Simulation summary

When dissociative electron capture by gaseous GaF₂(OH) to give GaF(OH)⁻ and atomic fluorine is calculated with ωB97M-V//ωB97X-D3(BJ) (remark: not checked against measurements), the thermochemical reaction threshold ΔE(0 K) is 2.65 eV.

When the gas-phase dissociative ionization e⁻ + AlMe2(OCH2CF3) → AlMe2 + OCH2CF3⁺ (rearranged) + 2 e⁻ is calculated with r2SCAN-D4//ωB97X-D3(BJ) (remark: not checked against measurements), the thermochemical reaction threshold ΔE(0 K) is 12.87 eV.

We ran r2SCAN-D4//ωB97X-D3(BJ) on the gas-phase dissociative ionization e⁻ + Hf(NMe2)(OH) → Hf(OH) + NMe2⁺ + 2 e⁻ (remark: not checked against measurements; a ground state's spin is unsure; the ion is taken intact, though it has a lower isomer) and found that its thermochemical reaction threshold ΔE(0 K) is 12.24 eV.

When dissociative electron capture by gaseous IrO₂H₂ to give IrO₂H⁻ and atomic hydrogen is calculated with PBE0-D3(BJ)//ωB97X-D3(BJ) (remark: not checked against measurements), the thermochemical reaction threshold ΔE(0 K) is -0.05 eV.